Computed values

Q: What does PBEsol on HSE06 geometries give for La_Hf–Cuᵢ in monoclinic hafnia [P2₁/c] (charge -1, spin 1/2, about C1 symmetry, nucleus: Hf with 7 O at 2.03 to 2.29 Å, 4.31 Å from the atom with the most spin) (remark: hardly checked against measurements for such a metal; this charge is never the stable one; the orbital term is left out, and may be large; the isotropic part lacks core polarization)?
A: The isotropic ¹⁷⁷Hf hyperfine coupling a is 53.5 MHz and the axial ¹⁷⁷Hf hyperfine coupling b (A∥ = a + 2b) is 1.65 MHz.